1. HBr-modified monoclinic HfO2(-111) (6.9 HBr/nm², starting from the bare surface), recoil ejection of HBr from the surface, kick along the outward normal to the group HBr as a whole, which has no covalent bonds to the surface and whose Br is outermost, 1.31 nm² cell at 0 K, one trajectory after a recoil of 0.3131 eV: r2SCAN molecular dynamics HBr height at 61.3 fs relative to its initial position 0.510 Å, HBr height at 131.8 fs relative to its initial position 1.00 Å, HBr height at 220.3 fs relative to its initial position 1.50 Å